Computed values

[r2SCAN+U+rVV10] NiVBr6 (R-3): volume = 24.3 Å³ per atom
[r²SCAN] CuMgNi3O5 (C2/m): formation energy = -1.41 eV per atom
[r²SCAN] CaCu3Co4O12 (Immm) (remark: the magnetic order is undecided): largest atomic moment = 0.53 μB, magnetisation = 0.06 T, size of the spin polarisation at Fermi level = 98 %, lead of parallel spins over the best other order = -1 meV per magnetic atom
[r2SCANh] CsCaSb (P4/nmm): formation energy = -1.05 eV per atom
[GGA-PBE] MgAg2Zn (Fm-3m): bulk modulus = 77 GPa
[GGA-PBE] YNiAl4Ge2 (R-3m): magnetic moment = 0.00 μB per atom
[r²SCAN] LaZr4Zn8 (P6/mmm): volume = 18.3 Å³ per atom
[r2SCANh] PbSO4 (I-42m): calculated least direct gap = 5.65 eV, calculated band gap with spin-orbit coupling = 4.94 eV, density = 5.71 g/cm³, energy above competing phases = 11 meV/atom; vs experiment: PbSO4 (anglesite, Pnma): density = 6.3 g/cm³ (approximate value)